Calculated properties

Within EAM (force field), Zr2Ta2FeCo in P422, no. 89 (superlattice, 2/2 stacking) (remark: doubtful: it relaxed to a cell whose proportions differ from the given one's by over 8%) is found to have a K0 of 149 GPa.

Within r2SCAN+rVV10, ordered PbSe0.5S0.5 in P4/mmm, no. 123 (superlattice, 1/1 stacking) is found to have a K0 of 57 GPa.

Within PET-OMat-S (machine-learned potential), ordered MgPtAl0.5Ga0.5 in P-6m2, no. 187 (superlattice, 1/1 stacking) is found to have a K0 of 110 GPa.

TaMoCoRh in Pmmm, no. 47 was studied in PET-OMat-S (machine-learned potential), where its K0 equals 232 GPa.

Within r2SCAN meta-GGA, ordered Mo0.5W0.5 in P4/nmm, no. 129 (superlattice, 2/2 stacking) is found to have a K0 of 296 GPa.

CrHfCN in I-4m2, no. 119 (superlattice, 1/1 stacking) was studied in SevenNet-l3i5 (machine-learned potential), where its K0 equals 206 GPa.

Within DFT (PBEsol), CrMoAs4 in P-6m2, no. 187 (superlattice, 1/1 stacking) is found to have a K0 of 113 GPa.

Co4PdPtNi6 in P3m1, no. 156 (superlattice, 1/1 stacking) was studied in EAM (force field), where its K0 equals 174 GPa.

Within DFT (PBEsol), KNaCu2TeSe in P-3m1 (2 + 2 superlattice) is found to have a K0 of 38 GPa.

Within DFT (PBEsol), YBiO3 in P-3m1, no. 164 (superlattice, 2/2 stacking) is found to have a K0 of 139 GPa.

Within SevenNet-0 (machine-learned potential), Y2Ir2Zn in Immm, no. 71 is found to have a K0 of 123 GPa.

ordered Ba0.5Sr0.5ZrAs2 in P-6m2, no. 187 (superlattice, 1/1 stacking) was studied in SevenNet-0 (machine-learned potential), where its K0 equals 57 GPa.

Within SevenNet-l3i5 (machine-learned potential), NbMoNi6 in P-3m1, no. 164 (superlattice, 2/2 stacking) is found to have a K0 of 210 GPa.

Within Stillinger-Weber (force field), ordered Hg0.5Cd0.5S0.5Te0.25Se0.25 in R3m, no. 160 (superlattice, 1/1 stacking) is found to have a K0 of 54 GPa.

TaCo4Cu in F-43m was studied in MACE-MPA-0 (machine-learned potential), where its K0 equals 223 GPa.

Ag2B in P6_3/mmc, no. 194 was studied in DFT (PBEsol), where its K0 equals 130 GPa.

CuNiO2 in P-4m2, no. 115 (superlattice, 2/2 stacking) was studied in MACE-MPA-0 (machine-learned potential), where its K0 equals 110 GPa.

Within MACE-MPA-0 (machine-learned potential), SmSc2Pd3 in P4/mmm, no. 123 is found to have a K0 of 88 GPa.

NaAgCdSeS in P3m1, no. 156 (superlattice, 1/1 stacking) was studied in DFT (PBEsol), where its K0 equals 36 GPa.

Within PET-OMat-S (machine-learned potential), Ta5VPdAu in Pmm2 (1 + 1 superlattice) is found to have a K0 of 186 GPa.

Within PET-OMat-S (machine-learned potential), Ni6SnSb in R-3m (2 + 2 superlattice) is found to have a K0 of 167 GPa.

Within DFT (PBEsol), TiMgGa in P63/mmc is found to have a K0 of 91 GPa.

Within MACE-MPA-0 (machine-learned potential), ordered MoAs0.5P0.5 in Pmm2, no. 25 (superlattice, 1/1 stacking) is found to have a K0 of 213 GPa.

ordered BiSeI0.5Cl0.5 in P3m1, no. 156 (superlattice, 1/1 stacking) was studied in DFT-LDA, where its K0 equals 33 GPa.

ordered YSn0.5Ge0.5 in C2/m, no. 12 (superlattice, 2/2 stacking) was studied in PET-MAD-S 1.6 (machine-learned potential), where its K0 equals 66 GPa.

Within PET-MAD-S 1.6 (machine-learned potential), ordered V2CSn0.5Ge0.5 in P-3m1, no. 164 (superlattice, 2/2 stacking) is found to have a K0 of 147 GPa.

Within SevenNet-l3i5 (machine-learned potential), CdNiSn2N4 in P222_1, no. 17 (superlattice, 2/2 stacking) is found to have a K0 of 122 GPa.

Within DFT (PBEsol), MgAsP in C222 (2 + 2 superlattice) is found to have a K0 of 44 GPa.

Within PET-OMat-S (machine-learned potential), Ca4Cu3Ag3Ga2 in R-3m, no. 166 (superlattice, 1/1 stacking) is found to have a K0 of 57 GPa.

Within PET-OMat-S+D3(BJ) (machine-learned potential), ordered Fe2TiSi0.5Ge0.5 in P4/mmm, no. 123 (superlattice, 1/1 stacking) is found to have a K0 of 235 GPa.

Within SevenNet-l3i5 (machine-learned potential), NbVCr4 in F-43m, no. 216 (superlattice, 1/1 stacking) is found to have a K0 of 183 GPa.

NbMo2Al in P4/mmm, no. 123 was studied in HSE06 hybrid DFT, where its K0 equals 212 GPa.